Calculated properties

1. aniline adsorbed on Ru(0001), with a quarter layer of O in hcp hollows (2×2), molecular adsorption, coverage 0.99 nm⁻²: rev-vdW-DF2 shortest adsorbate–surface N–Ru distance 2.25 Å